DFT results

At the mTASK level, a (110) slab of cotunnite (plumbous chloride) in Pnma (3.6 Å thin film) shows a theoretical VBM–CBM gap of 5.22 eV. As measured, bulk PbCl2 (orthorhombic, Pnma) has a band gap of 4.88 eV (298 K).

According to HSE12s, ordered Cd₀.₆Zn₀.₄S(100) surface in Imm2 (5.9 Å thin film) has a theoretical VBM–CBM gap of 3.02 eV.

According to r²SCAN, a Sn-on-Ge substitution (SnGe) in Mg₃IrGa₃Ge₂ in P31m (1/6 substitution) has an energy of substitution of 0.46 eV.

At the GGA-PBEsol level, TiMo₃Ga₂C₂ in P3m1 shows a cell volume per atom of 13.0 Å3/atom.

According to GGA-PBEsol, Ag₂HgGeSeTe₃(010) surface in Cm (13.3 Å thin film) has an electron affinity of 4.79 eV.

At the r2SCAN+D3(BJ) level, Cs₂TlVSe₄(100) surface in I4̄2m (8.4 Å thin film) shows a VBM depth below vacuum of 5.43 eV.

According to r2SCAN+rVV10, a Bi-on-Sn substitution (BiSn) in Pb₃SnO₆ in R3̄ (1/4 substitution) has an energy of substitution of 2.72 eV.

At the HSE level, a neutral Hg-on-S antisite (next to 3 Hg and 1 Zn) in HgZn2SSe2 in Pm (24-atom cell, from the pure elements) (remark: doubtful: it includes the strain energy of another functional's geometry) shows an energy of formation of 2.70 eV.

According to MACE-MPA-0 (machine-learned potential), In₃AlGaPAs₄ in C2 has a longitudinal wave velocity of the polycrystalline aggregate of 4.437 km/s, a vt (polycrystal) of 2.317 km/s and a Debye temperature from elastic wave velocities of 258.7 K.

At the GGA-PBEsol level, Mg₄MoW₃N₈ in Imm2 shows a directionally averaged hole effective mass (harmonic mean) of 0.381 m₀ and a MgMoN₂–MgWN₂ mixing energy (P63/mmc endmembers as reference) of -1.605 meV/atom.

According to HSE, O substituting for N (site 1 of 2) in Hf4SiN3 in P63/mmc (1 in 18) (remark: doubtful: the k-mesh, or the interpolation on it, may be too coarse) has a density of states within about 0.4 eV of the Fermi energy of 0.314 states/eV per atom.

At the GGA-PBEsol level, Y₃Pt₂Ni in P2₁/m shows a density of states within about 0.4 eV of the Fermi energy of 0.641 states/eV per atom.

According to HSE, KCr₅Se₈ in C2/m has a theoretical maximum bandgap in the neighbourhood of the Fermi energy of 0.931 eV, a theoretical energy separation between the highest filled and lowest empty states of 0.931 eV and a maximum atom-resolved spin moment of 3.160 μ_B.

According to optB88-vdW, a Hf-on-Ti substitution (HfTi) in TiNi₂ZnAl₄ in C2/m (1/4 substitution) has a density of states within about 0.4 eV of the Fermi energy of 0.417 states/eV per atom.

At the GGA-PBEsol level, Cu₂PdCo₄Ni in P4/mmm shows a magnetic moment of 0.95 μB per atom.

At the r²SCAN level, Y₄InSe₃ in I4/mmm shows an a of 5.891 Å and a unit cell dimension c of 11.79 Å.

At the GGA-PBEsol level, MnNi₅(100) surface in Cmmm (7.0 Å thin film) shows a surface energy per unit area of 2.68 J/m^2.

At the HISS level, TiTa₂W₂Mo₄(100) surface in C2/m (12.8 Å thin film) shows an electron work function of 4.35 eV.

At the HSE level, Sc substituting for La in La2Y2Zr3O12 in R-3 (1 in 4) shows an a of 5.666 Å, a unit cell dimension c of 26.92 Å, an average distance from the dopant site to its 6 nearest neighbors of 2.167 Å and a ΔV/V (per-atom volumes) of -2.449 %.

According to HSE, Ga₂AlAs₃ in C2 has a cell volume per atom of 22.9 Å3/atom.

According to r²SCAN, the (0001) surface of Pd3Ag in P63/mmc (9.1 Å film) has an electron work function of 5.03 eV.

At the HSE level, CaNi₄Ge₆(001) surface in I4̄2m (8.7 Å thin film) shows a density of states within about 0.2 eV of the Fermi energy of 0.286 states/eV per atom.

According to r²SCAN, Ti₁₀Zn₈AlGa in I4/mmm has a ρ of 5.972 g/cc, a ⟨dNN⟩ of 2.765 Å, an a of 3.982 Å, a unit cell dimension c of 38.53 Å, a mean separation ⟨d⟩ between aluminum and its 12 closest neighbors of 2.800 Å and a mean separation ⟨d⟩ between gallium and its 12 closest neighbors of 2.800 Å.

At the HLE17 level, a neutral N-on-Ga antisite defect (NGa) (4-fold site) in Ba₆Ga₅N in R3̄c (24 atoms per supercell) shows a density of states within about 0.4 eV of the Fermi energy of 0.578 states/eV per atom.

At the MS0 level, Rh₅Pt(110) surface in P4/mmm (5.7 Å thin film) shows a density of states within about 0.2 eV of the Fermi energy of 1.482 states/eV per atom.

At the GGA-PBEsol level, Zr₈N₂O in C2/m shows a cell volume per atom of 17.0 Å3/atom.

At the GGA-PBEsol level, a neutral N vacancy in Y4CNS2 in P-3m1 (32-atom cell, from the pure elements) shows an energy of formation of 4.43 eV.

According to r2SCAN+D3(BJ), a neutral vacant Sc site (VSc) (next to 5 Bi and 1 Te) in Sc₅Bi₄Te in I4/m (30-atom simulation cell, with respect to the elemental phases) has an energy of formation of 2.14 eV.

According to vdW-DF2, a (010) slab of zinc monoxide (ZnO) in Pbca (9.6 Å thin film) (remark: doubtful: it includes the strain energy of another functional's geometry) has a surface energy per unit area of 0.88 J/m^2.

According to r2SCAN+SOC, Zr₆ZnSb₂(101̄0) surface in P6̄2m (6.6 Å thin film) has a density of states within about 0.2 eV of the Fermi energy of 1.337 states/eV per atom.

According to PET-OMat-S (machine-learned potential), a S-on-Te substitution (STe) (site 1 of 5) in MgCd₅SeTe₅ in Pm (1/10 substitution) has an energy of substitution of -0.25 eV.

At the HSE level, a neutral vacant Si site (VSi) (site 1 of 2) in Ge₂Si in P2₁ (24 atoms per supercell) shows a theoretical energy separation between the highest filled and lowest empty states of 0.055 eV.